First-principles data

* OH-terminated m-HfO2(-111) (terminal OH: 2.3 nm⁻², bridging OH: 2.3 nm⁻²), surface O atom (bonded to 2 Hf, and to Ta of the adsorbate; 0.6 Å below the adsorbate-free surface's top heavy atom) beside the adsorbed product of the step O-Ta(NMe2)4* + H2O → O-Ta(NMe2)3(OH)* + HNMe2 (earlier: Ta(NMe2)5 binds at O-H and loses NMe2 as HNMe2), surface coverage 0.76 nm⁻²: r²SCAN on r²SCAN+rVV10 geometries (remark: the product may have lower forms) Bader charge of O (ground state) -1.27 e, Bader charge of O (with the core hole, counting its charge) -0.79 e